DFT results

Crystal  Symmetry  Case  experiment  Method  Remark  Result
germanium monosulfide  -  sheet  -  rVV10  doubtful: it relaxed to a cell whose proportions differ from the given one's by over 8%  electron affinity χ 3.47 eV
cubic CaAl<sub>2</sub>  Fd-3m  on the lattice of CaIr2  -  PET-OMat-S (machine-learned potential)  -  longitudinal wave velocity of the polycrystalline aggregate 8.130 km s⁻¹; polycrystalline transverse sound velocity 4.833 km s⁻¹; θ<sub>D</sub>^el 606.5 K
trigonal InAl<sub>2</sub>N<sub>3</sub>  P3m1  -4.5% biaxial strain in the (0001) plane  -  GW (G₀W₀@PBE)  -  calculated minimum direct band gap 1.836 eV
tetragonal BeZn<sub>4</sub>S<sub>5</sub>  I-4m2  -  -  vdW-DF-cx  -  electron effective mass 0.21 m₀
SrPbRu2O6  Imm2  -  -  DFT-PBE  -  volume per atom 12.5 Å^3/atom
orthorhombic KAgPdBr<sub>4</sub>  Pmmm  -  -  DFT (LDA)  doubtful: the gap is so narrow that the bands may be inverted  electron effective mass 0.56 m₀
Ag3Zn3CdSn  Pmm2  -  -  SevenNet-0 (machine-learned potential)  -  bulk modulus B 63 GPa
tetragonal LaLuAl<sub>2</sub>O<sub>6</sub>  I-42m  -  -  DFT-r2SCAN  -  E<sub>form</sub> -3.56 eV atom⁻¹
cubic perovskite europium titanate  -  +1% uniaxial strain along [110]  -  CHGNet 0.3.0 (machine-learned potential)  -  E<sub>strain</sub> 0.695 meV per atom; axial stress under uniaxial loading (tensile positive) 1.808 GPa
SiC  P63mc  -  SiC (4H): band gap 3.2 eV (approximate value)  LAK  -  calculated VBM–CBM gap 2.79 eV
tetragonal PbHfN<sub>2</sub>  P4/nmm  -  -  DFT-HSE06  -  calculated minimum direct band gap 1.311 eV
trigonal Ti<sub>3</sub>SSe<sub>5</sub>  P3m1  -  -  PBE+D3(BJ)  -  E<sub>form</sub> -1.17 eV atom⁻¹
trigonal ordered Ge<sub>0.75</sub>Sn<sub>0.25</sub>  P-3m1  +1.6% biaxial strain in the (0001) plane  -  GFN1-xTB (tight binding)  -  E<sub>strain</sub> 3.900 meV per atom; half-trace of the in-plane stress tensor (compression negative) 1.542 GPa
monoclinic Cs<sub>2</sub>SiS<sub>4</sub>  C2/m  -  -  PET-MAD-S 1.6 (machine-learned potential)  without LO-TO splitting  highest-frequency Γ mode without LO–TO splitting 608 cm⁻¹
monoclinic Ti<sub>4</sub>CN<sub>3</sub>  C2/m  -  -  DFT-PBEsol  -  volume per atom 9.4 Å^3/atom
Sc2GaN3  P-3m1  -  -  DFT (LDA)  -  polycrystalline shear modulus in the Voigt-Reuss-Hill approximation 127.2 GPa; aggregate Young's modulus Y (VRH) 322.0 GPa; elastic stiffness c11 447.6 GPa; elastic stiffness c12 140.3 GPa; elastic stiffness c13 109.3 GPa
monoclinic Ru<sub>2</sub>CuAl<sub>6</sub>  C2/m  +3% shear strain between [010] and [100]  -  DFT-r2SCAN  -  mean distance to the closest neighbouring atom 2.549 Å; shortest Al nearest-neighbour distance 2.522 Å; longest Al bond length in the first coordination shell 3.179 Å
tetragonal Sr<sub>2</sub>ZrSnO<sub>6</sub>  P4/mbm  -  -  SevenNet-l3i5 (machine-learned potential)  without LO-TO splitting  highest-frequency Γ mode without LO–TO splitting 780 cm⁻¹
L10 NiCu  P4/mmm  -  -  DFT-r2SCAN  -  lowest ω<sub>opt</sub>(Γ) (< 0 if imaginary) 197.5 cm⁻¹
cubic Ca<sub>3</sub>PbSe  Pm-3m  at 1 GPa  -  PW91  doubtful: differences from other cells or methods may come from unequal k-meshes, smearings or other settings  longitudinal wave velocity of the polycrystalline aggregate 4.087 km s⁻¹; polycrystalline transverse sound velocity 2.385 km s⁻¹; θ<sub>D</sub>^el 247.4 K
NbW3S4Se4  Pm  -  -  LAK  -  near-Fermi-level density of states (DOS, window half-width ≈ 0.4 eV) 0.223 states/eV per atom
tetragonal MnAuAl<sub>4</sub>  I422  -0.75% uniaxial strain along [001]  -  DFT-PBE  -  near-Fermi-level density of states (DOS, window half-width ≈ 0.2 eV) 0.375 states/eV per atom; spin polarisation near the Fermi level 7.77 %; largest single-site spin moment (m<sub>max</sub>) 2.250 Bohr magnetons; axial stress under uniaxial loading (tensile positive) -1.115 GPa
Sb2O2Te  R3m  -  -  rev-vdW-DF2  -  electron effective mass 0.33 m₀
hexagonal MoSSe  P-6m2  -1% biaxial strain in the (0001) plane  -  GFN1-xTB (tight binding)  doubtful: it relaxed to a cell whose proportions differ from the given one's by over 8%  lowest ω<sub>opt</sub>(Γ) (< 0 if imaginary) 19.55 cm⁻¹